{"formula": "orthorhombic Y2NiIn3", "sg": "Pmm2, #25", "xc": "r²SCAN", "permittivity at 633 nm (ε1)": -1.8, "permittivity at 633 nm (ε2)": 17}
{"formula": "Sc2PdAl", "sg": "P4/mmm", "xc": "r²SCAN", "permittivity at 633 nm (ε1)": -2.8, "permittivity at 633 nm (ε2)": 16}
{"formula": "SrRhO2", "sg": "Cmcm", "xc": "r²SCAN", "permittivity at 633 nm (ε1)": 2.6, "permittivity at 633 nm (ε2)": 1.0}
{"formula": "rhombohedral Sr2Cu15Zn2", "sg": "R-3m, #166", "xc": "r²SCAN", "permittivity at 633 nm (ε1)": -12, "permittivity at 633 nm (ε2)": 9.0}
{"formula": "tetragonal FeRhPt2", "sg": "P4/mmm, #123", "xc": "r²SCAN", "permittivity at 633 nm (ε1)": -12, "permittivity at 633 nm (ε2)": 32}
{"formula": "tetragonal Ta2Ni9Zn", "sg": "P4/mmm, #123", "xc": "r²SCAN", "permittivity at 633 nm (ε1)": 4.8, "permittivity at 633 nm (ε2)": 35}
{"formula": "orthorhombic Mg3Ni2Ga3", "sg": "Cmcm, #63", "xc": "r²SCAN", "permittivity at 633 nm (ε1)": -11, "permittivity at 633 nm (ε2)": 15}
{"formula": "orthorhombic LaRh3BP", "sg": "Cmcm, #63", "xc": "r²SCAN", "permittivity at 633 nm (ε1)": 6.4, "permittivity at 633 nm (ε2)": 18}
{"formula": "tetragonal Ti2PdAl", "sg": "P4/mmm, #123", "xc": "r²SCAN", "permittivity at 633 nm (ε1)": -2.0, "permittivity at 633 nm (ε2)": 16}
{"formula": "NbRh5Ge", "sg": "P4/mmm", "xc": "r²SCAN", "permittivity at 633 nm (ε1)": 11, "permittivity at 633 nm (ε2)": 25}
{"formula": "orthorhombic La2Pt4Al5", "sg": "Fmmm, #69", "xc": "r²SCAN", "permittivity at 633 nm (ε1)": 0.15, "permittivity at 633 nm (ε2)": 18}
{"formula": "orthorhombic Ca4PdGe3", "sg": "Pmm2, #25", "xc": "r²SCAN", "permittivity at 633 nm (ε1)": 7.4, "permittivity at 633 nm (ε2)": 13}
{"formula": "trigonal Li2Mg6Pd", "sg": "P-3m1, #164", "xc": "r²SCAN", "permittivity at 633 nm (ε1)": -20, "permittivity at 633 nm (ε2)": 19}
{"formula": "orthorhombic Ca3ZnGa2", "sg": "Cmmm, #65", "xc": "r²SCAN", "permittivity at 633 nm (ε1)": -8.7, "permittivity at 633 nm (ε2)": 12}
{"formula": "tetragonal CaTaRh", "sg": "P4/nmm, #129", "xc": "r²SCAN", "permittivity at 633 nm (ε1)": 6.7, "permittivity at 633 nm (ε2)": 16}
{"formula": "tetragonal Ca2La2Rh", "sg": "P4/mmm, #123", "xc": "r²SCAN", "permittivity at 633 nm (ε1)": -6.4, "permittivity at 633 nm (ε2)": 15}
{"formula": "Ba2MgPtAu", "sg": "P4/nmm", "xc": "r²SCAN", "permittivity at 633 nm (ε1)": 0.00, "permittivity at 633 nm (ε2)": 9.0}
{"formula": "tetragonal Ti2CrAu", "sg": "P4/mmm, #123", "xc": "r²SCAN", "permittivity at 633 nm (ε1)": 6.4, "permittivity at 633 nm (ε2)": 21}
{"formula": "Ca3Ag4Sn2", "sg": "C2/m", "xc": "r²SCAN", "permittivity at 633 nm (ε1)": -3.6, "permittivity at 633 nm (ε2)": 19}
{"formula": "tetragonal Zr3Rh2Ag", "sg": "P4/mmm, #123", "xc": "r²SCAN", "permittivity at 633 nm (ε1)": -9.0, "permittivity at 633 nm (ε2)": 9.9}
{"formula": "rhombohedral Ca2Mg7", "sg": "R-3m, #166", "xc": "r²SCAN", "permittivity at 633 nm (ε1)": -17, "permittivity at 633 nm (ε2)": 11}
{"formula": "tetragonal ZrTa2Ga2", "sg": "P4/mbm, #127", "xc": "r²SCAN", "permittivity at 633 nm (ε1)": 4.8, "permittivity at 633 nm (ε2)": 16}
{"formula": "cubic Ba2BiGaO6", "sg": "Fm-3m, #225", "xc": "r²SCAN", "permittivity at 633 nm (ε1)": 4.7, "permittivity at 633 nm (ε2)": 1.7}
{"formula": "cubic ScNiCuAl", "sg": "F-43m, #216", "xc": "r²SCAN", "permittivity at 633 nm (ε1)": -3.8, "permittivity at 633 nm (ε2)": 11}